Computed values

Task: estimate the RPBE//rev-vdW-DF2 result for CH2C(O)O adsorbed on Ir(111) precovered with 9.7 O per nm² (1.03 nm² cell) (remark: the same calculation in rev-vdW-DF2 missed its lab check on clean surfaces; the layer rearranges into a higher form than its reference, and a lower one may exist; the search may have missed a lower arrangement of the layer).
Answer: energy of formation from CH4(g), H2O(g) and H2(g) 5.06 eV and adsorption energy penalty vs. the clean surface (positive = weaker binding) 1.38 eV

Q: What does r2SCAN ΔSCF on r2SCAN+rVV10 geometries give for a surface C atom (bonded to 3 H and Si; 0.5 Å below the surface's top heavy atom; one of 4 alike) of α-cristobalite SiO2(101) surface with 4.9 Si-CH3 groups per nm² (remark: its lab check passed, but had no case like this)?
A: The C 1s core-electron binding energy (CEBE) relative to vacuum after calibration to a single measured line is 289.20 eV.

Q: What does rev-vdW-DF2 give for CH3CCH2* → CH3* + CH2C* on N/Ti-terminated TiN(100) (remark: not checked against measurements)?
A: The reaction energy with each species adsorbed separately is 0.77 eV.

Task: estimate the RPBE on r2SCAN+rVV10 geometries result for single Fe atom on unsupported 1H-phase MoS2 monolayer with one substitutional O at an upper-face S site (remark: the same calculation in r2SCAN+rVV10 missed its lab check).
Answer: E_bind at the most favourable binding site, free-atom reference, positive when bound 1.61 eV, energy at the penetration transition state, referenced to the free atom 1.50 eV, relative energy of the deepest site (zero: adatom on pristine sheet) -0.04 eV and energy relative to an adatom on the pristine sheet at the transition state for passing through 3.07 eV

Q: What does DFT-HSE06 give for Na on Si's site in diamond cubic Si (space group Fd-3m)?
A: The nearest-neighbour Na–Si distance, charge state +1 is 2.66 Å, the distance of the Na atom from the lattice site, charge +1 is 0.91 Å, the nearest-neighbour Na–Si distance, charge state 0 is 2.68 Å, the distance of the Na atom from the lattice site, charge 0 is 1.05 Å, the nearest-neighbour Na–Si distance, charge state -1 is 2.70 Å and the distance of the Na atom from the lattice site, charge -1 is 1.10 Å.

Q: What does DFT-r2SCAN give for Cl at the Cu(111)/C-terminated 3C-SiC(-1-1-1) coincidence interface (Γ = 1/0.72 atoms/nm², 13:9 interface supercell, twisted by 13.9°, SiC lattice strained -1.4% and -1.4%) (remark: not checked against measurements; an idealized interface, with no sites tried inside the SiC)?
A: The E_seg,FS (solute, bulk Cu substitutional site to Cu fracture surface, negative if bound) is -3.81 eV.

Q: What does transition-state theory on r2SCAN+rVV10 give for the reaction HfCl4 → HfCl3* + Cl* at a full inhibitor layer of acetylacetone (enol) (bound by Hacac + OH* → C5H7O2* + H2O; 2.8 per nm²) on wurtzite CoO(0001) with 5.7 bridging OH per nm² (a model of cobalt's native oxide) (1.40 nm² cell, gas at 10 Pa) (remark: not checked against measurements; an unconfirmed saddle; other bonds change too; the product can fall back, so it assumes a further step that takes 1 s; with estimated vibrations)?
A: The log10 of the net turnover frequency in s⁻¹ at 150 °C, neglecting competing reactions is 3.9, the log10 of the net turnover frequency in s⁻¹ at 250 °C, neglecting competing reactions is 3.5 and the log10 of the net turnover frequency in s⁻¹ at 350 °C, neglecting competing reactions is 3.2.

Q: What does LAK on r2SCAN geometries give for an H atom (neighbours Zn at 1.80 Å (which has 4 O); nearest O at 2.31 and 2.42 Å) with the most spin in its sphere at interstitial H (charge 0; as H on metal; nearest metals Zn at 1.8 Å, Ga at 2.5 Å, Ga at 2.6 Å, Ga at 2.8 Å and Zn at 2.9 Å) in amorphous form of InGaZnO4 (remark: a learned potential made the glass; the structure isn't a minimum in HSE06; this form is never the stable one in HSE06)?
A: The ¹H isotropic hyperfine parameter a is 1071 MHz, the ¹H HFCC (smallest-magnitude principal component) is 1069 MHz, the ¹H HFCC (intermediate-magnitude principal component) is 1071 MHz and the principal value of A(¹H) with the largest magnitude is 1074 MHz.

Q: What does DFT-HSE06 give for boron replacing silicon in β-trisilicon tetranitride (charge 0, spin 1/2, about Cs symmetry, nucleus: Si with 4 N at 1.73 to 1.75 Å, 4.13 Å from the atom with the most spin, mean of 2 alike)?
A: The Voronoi spin population of the atom is 0.000 electrons.

Q: What does PBEsol + non-self-consistent spin-orbit coupling on rescaled r2SCAN geometries give for an isolated 0.23 nm thick (110) slab of columbium (Nb) (space group No. 229) (1 monolayer, 300 K, transport along [001]) (remark: not checked against measurements)?
A: The width-normalized ballistic conductance at ΔE_F = -0.2 eV is 6.32 G₀/nm, the width-normalized ballistic conductance at ΔE_F = -0.1 eV is 7.36 G₀/nm, the width-normalized ballistic conductance at ΔE_F = +0.1 eV is 8.64 G₀/nm and the width-normalized ballistic conductance at ΔE_F = +0.2 eV is 8.56 G₀/nm.

Task: estimate the HSE06+rVV10 on r2SCAN+rVV10 geometries result for single Ca atom on freestanding monolayer h-BN with one B vacancy (remark: the same calculation in r2SCAN+rVV10 missed its lab check).
Answer: E_bind at the most favourable binding site, free-atom reference, positive when bound 7.05 eV, energy at the penetration transition state, referenced to the free atom -3.56 eV, relative energy of the deepest site (zero: adatom on pristine sheet) -6.83 eV and energy relative to an adatom on the pristine sheet at the transition state for passing through -3.34 eV

Task: estimate the DFT-r2SCAN result for Ge segregated at the Σ5 (210)[001] symmetric tilt grain boundary in fcc Cu (on a Cu site at a distance of 1.1 Å from the grain boundary plane, 1 solute atom per 0.86 nm² of boundary) (remark: this method missed its lab check).
Answer: dopant or impurity segregation energy, bulk Cu substitutional site as zero (negative if trapped) -0.42 eV